[AM05] PtPd (space group I41/amd): near-Fermi-level density of states (DOS, window half-width ≈ 0.2 eV) = 2.021 states/eV per atom, mean carrier speed at the Fermi energy = 2.638 10⁵ m/s
[PET-MAD-S 1.6 (machine-learned potential)] GaAlSb2 (space group Cm), neutral Al-on-Ga antisite (site 1 of 3), 36-atom cell, μi = μi(pure element): ΔEf = -0.06 eV
[DFT-PBEsol] HfZrO4 (space group Pc), (010)-oriented surface, 5.1 Å slab: conduction band minimum below the vacuum level = 3.77 eV
[HSE06@PBE] InGa3AlAs5 (space group Cm), (010)-oriented surface, 8.3 Å slab: calculated Eg^dir = 1.702 eV
[optB88-vdW] RhNiAl2 (space group P4/mmm), (110)-oriented surface, 10.4 Å slab: calculated VBM–CBM gap = 0.00 eV
[MACE-MPA-0 (machine-learned potential)] Ba2ZnO3 (space group C2/c), (001)-oriented surface, 6.2 Å slab: E_surf = 0.70 J/m²
[DFT-PBE] IrO2 (space group P42/mnm), P substituting for O, 1 in 16: length of lattice vector a = 4.609 Å, unit cell dimension c = 3.226 Å, mean dopant-site bond length (CN = 3) = 2.129 Å, change in average atomic volume = 4.167 %
[DFT-PBE] MgZnTi2O6 (space group R3): mixing enthalpy with respect to R-3 ZnTiO3 and R-3 MgTiO3 = -2.639 meV per atom